Computed values

- the reactant complex of the gas-phase ligand exchange Ir(CH2CHCHCH2)Cp + AlH3 → IrH(CH2CHCHCH2) + AlH2Cp, singlet: ωB97X-D3(BJ) Al-C distance (bond that the reaction forms) 2.88 Å, Al-C Mayer bond order (bond that the reaction forms) 0.08
- butanal adsorbed on bare TiN(100), coverage 0.86 per nm², intact: r2SCAN+rVV10 deformation energy of the surface 1.26 eV, deformation energy of the adsorbate 2.61 eV, interaction energy of the deformed adsorbate and surface -5.47 eV, nonlocal dispersion term of the adsorption energy -0.39 eV
- wurtzite AlN, S-for-N substitution (SN), in its lowest form at each charge: DD-r2SCAN (remark: not checked against measurements) relaxation volume (charge 0) 14.4 Å³, slope of the formation energy with tensile biaxial strain in the (001) plane (charge 0) -249 meV/%, slope of the formation energy with tensile strain under uniaxial stress along [100] (charge 0, minimum over orientations) -94 meV/%, slope of the formation energy with tensile strain under uniaxial stress along [100] (charge 0, maximum over orientations) -79 meV/%
- densified vitreous SiO<sub>2</sub>, one H2O molecule, at one cell's bottleneck, in a ring of 10 Si and 10 O atoms, centred 1.53 Å from the nearest atom of the undisturbed glass, closest contact H to O 1.48 Å: transition-state theory on r2SCAN+rVV10 (remark: not checked against measurements; the glass is a bond-switching model; may hold only below about 10^5 Pa; a lower path may be missing; uncertain by an order of magnitude or more; a real film may be far more permeable) log10 of the permeability in mol/(m s Pa) (that cell's, dilute gas, 25 °C) -30.9
- BaPtP (P2<sub>1</sub>3), r2SCAN structure: DFT (PBEsol) product ρλ of resistivity and mean free path (constant mean free path) 52.6 ×10⁻¹⁶ Ω m²
- bare β-Si3N4(0001), C atom (bonded to 3 H and Si; one of 3 alike) of intact adsorbed SiMe3(NMe2), coverage 0.67 per nm²: PBEsol ΔSCF on r2SCAN+rVV10 geometries (remark: not checked against measurements; the surface is metastable, as it has a lower form; at best metastable, as a reacted form is lower) core-level C 1s binding-energy shift (relative to C bonded to 3 H and Si in gaseous SiMe3(NMe2)) 0.46 eV
- alpha-Al<sub>2</sub>O<sub>3</sub> (R-3c), Al vacancy defect (VAl), charge +1, spin 1, about C1 symmetry, nucleus: O with 3 Al at 1.87 to 1.93 Å, with the most spin, mean of 2 alike: HSE06 hybrid DFT (remark: the state is in doubt) principal ¹⁷O hyperfine value (smallest in size) 35.7 MHz, principal ¹⁷O hyperfine value (middle in size) 35.9 MHz, principal ¹⁷O hyperfine value (largest in size) -148 MHz, core-polarization part of the isotropic ¹⁷O hyperfine coupling 51.3 MHz
- reaction Mo((CH3)3CN)2(CH3NCH2)(N(CH3)2)* → Mo((CH3)3CN)2(N(CH3)2)* + CH3NCH2* on Si-terminated Mo3Si(110): r2SCAN+rVV10//rev-vdW-DF2 (remark: this method puts whole depositions too far uphill) reaction energy (each species adsorbed separately) -0.80 eV
- zinc-blende Si<sub>0.5</sub>Ge<sub>0.5</sub>, Ge vacancy defect (VGe), an ordered alloy, charge -2, spin 1, about D2d symmetry, nucleus: Si with 3 Ge at 2.43 to 2.50 Å, with the most spin, mean of 4 alike: PBEsol on HSE06 geometries (remark: a lower, rearranged state exists; the state is in doubt) net spin on the atom (in its Voronoi cell) 0.186 electrons
- polar orthorhombic (Pca21) HfO2 with Lu on 18.8% of the cation sites and compensating vacancies on 4.69% of the O sites, stress-free, one quasi-random Hf26Lu6O61 cell: HSE06 hybrid DFT (remark: not checked against measurements; the polar phase is strongly distorted; a more distorted form of the stress-free polar phase is lower) theoretical band gap (counting any defect levels) 5.65 eV
- bare Pt(111), reaction HfCp2Cl2 → Hf(C5H5)2Cl* + Cl* (HfCp2Cl2 = dichlorobis(cyclopentadienyl)hafnium), 1.07 nm² cell: RPBE//r2SCAN+rVV10 (remark: r2SCAN+rVV10 missed its lab check on barriers; its electronic state is in doubt; the saddle covers only part of the step; the saddle may be that of another motion) transition-state energy (relative to the separated reactants) 1.37 eV
- body-centered cubic Nb, Al-vacancy complex (VNb–AlNb), in the lowest form on its migration path: r2SCAN meta-GGA (remark: a rival form or path lies close; the same calculation in PBEsol missed its lab check) relaxation volume -10.5 Å³
- amorphous InGaZnO<sub>4</sub>, O atom (neighbours Ga at 1.86 Å (which has 4 O), Zn at 2.07 Å (4 O), Ga at 2.18 Å (5 O), In at 2.27 Å (5 O); 2.53 Å from the defect) at an O vacancy (charge +1; the missing O was bonded to 1 In, 1 Ga and 1 Zn; nearest metals Ga at 1.8 Å, In at 2.1 Å, Zn at 2.7 Å, Zn at 3.0 Å and Ga at 3.4 Å): r2SCAN meta-GGA (remark: not checked against measurements; a learned potential made the glass; this form is never the stable one in HSE06) isotropic ¹⁷O hyperfine coupling -101 MHz, principal ¹⁷O hyperfine value (smallest in size) -88.0 MHz, principal ¹⁷O hyperfine value (middle in size) -88.0 MHz, principal ¹⁷O hyperfine value (largest in size) -127 MHz
- polar orthorhombic ZrO<sub>2</sub> (space group 29) with cation-site Ba at 3.12% and compensating O vacancies on 1.56% of the O sublattice, (001) film at 0% biaxial strain, one quasi-random Zr31BaO63 cell: r2SCAN+rVV10 mean Born effective charge of Ba 2.86 e, mean Born effective charge of Zr 5.35 e, mean Born effective charge of O -2.68 e
- acetylacetone (enol) adsorbed on 4H-SiC(0001), with one H on each top Si atom, coverage 1.02 per nm², intact: r2SCAN+rVV10 (remark: not checked against measurements) adsorption energy (negative if bound) -0.41 eV
- layer of P adatoms on the (111) surface of Ni, 0.85 nm² cell: RPBE//rev-vdW-DF2 (remark: not checked against measurements) mean formation energy per adsorbate (1.2 per nm², against PH3(g) and H2(g)) -1.16 eV, mean formation energy per adsorbate (4.7 per nm², against PH3(g) and H2(g)) -1.11 eV, mean formation energy per adsorbate (7.1 per nm², against PH3(g) and H2(g)) -1.00 eV, mean formation energy per adsorbate (9.4 per nm², against PH3(g) and H2(g)) -0.86 eV, mean formation energy per adsorbate (11.8 per nm², against PH3(g) and H2(g)) -0.74 eV, mean formation energy per adsorbate (14.2 per nm², against PH3(g) and H2(g)) -0.60 eV
- gas-phase dissociation Si2Br6⁻ → SiBr3⁻ + SiBr3, parent molecule: hexabromodisilane: ωB97M-V//ωB97X-D3(BJ) (remark: not checked against measurements) dissociation energy at 0 K 1.49 eV
- isolated system of one neutral palladium atom and one neutral lanthanum atom, lowest electronic state found, relative to the separate atoms: scalar-relativistic LDA (remark: not checked against measurements) interaction energy (1.4 Å apart) 33.21 eV, interaction energy (1.5 Å apart) 18.52 eV, interaction energy (1.6 Å apart) 9.209 eV, interaction energy (1.8 Å apart) -0.472 eV, interaction energy (2 Å apart) -4.083 eV, interaction energy (2.2 Å apart) -5.133 eV
- CNH2 adsorbed on Si/Ti-terminated Ti5Si3(0001): rev-vdW-DF2 (remark: this method missed its lab check; the program warned about an electronic state) formation energy (against CH4(g), NH3(g) and H2(g)) 0.22 eV
- In-Ga-Zn oxide (amorphous, 1:4:1 metal atomic ratio), Ga atom (bonded to 3 O and 1 H; to 4 O without the defect; 1.66 Å from the defect) at an O vacancy holding one H (charge +1; as H on metal; the missing O was bonded to 1 In and 2 Ga; nearest metals Ga at 1.7 Å, Ga at 1.9 Å, In at 2.2 Å, Ga at 3.4 Å and In at 3.4 Å): r2SCAN meta-GGA (remark: not checked against measurements; a learned potential made the glass; without the cell's charged background, about 0.2 eV higher per unit of positive charge; with the core hole its sign may differ) initial-state Ga 1s binding-energy shift (relative to its element's mean in the defect-free film) 0.64 eV, initial-state Ga 1s binding-energy shift (relative to the same atom without the defect) 0.94 eV
- polar orthorhombic Hf<sub>0.5</sub>Zr<sub>0.5</sub>O<sub>2</sub> (space group 29) with cation-site Mg at 6.25% and compensating O vacancies on 3.12% of the O sublattice, stress-free, one quasi-random Hf15Zr15Mg2O62 cell, lowest unconstrained path found for polarization reversal in 32 formula units: HSE06 on r2SCAN+rVV10 geometries theoretical band gap (at the transition state) 5.59 eV
- gas-phase reaction Zn(allyl)2 → Zn(allyl) + allyl: ωB97M-V//PBE0-D3(BJ) (remark: not checked against measurements) bond dissociation enthalpy at 298 K 230.5 kJ/mol, Gibbs energy of reaction at 298 K and 1 bar 178 kJ/mol, Gibbs energy of reaction at 500 K and 1 bar 140 kJ/mol, Gibbs energy of reaction at 700 K and 1 bar 102 kJ/mol
- pristine Rh(111), surface Rh atom (bonded to 9 Rh, and to Nb of the adsorbate; 0.1 Å above the adsorbate-free surface's top heavy atom) beside reacted NbCl5 (split into Cl4Nb (on Rh) and Cl (on Rh)), coverage 1.01 per nm²: PBEsol ΔSCF on r2SCAN+rVV10 geometries (remark: its lab check passed, but had no case like this; other products may be lower) core-level Rh 3d5/2 binding energy (from the Fermi level, calibrated to one measured line) 307.26 eV, core-level Rh 3d5/2 binding-energy shift (relative to the substrate's own line) 0.04 eV
- gas-phase reaction SiMe3(NHSiMe3) + HF → SiMe3F + SiMe3(NH2): r2SCAN-D4//PBE0-D3(BJ) (remark: not checked against measurements; the barrier from the reactants' complex may be much higher) activation enthalpy at 298 K (one step, from separated reactants) 33.4 kJ/mol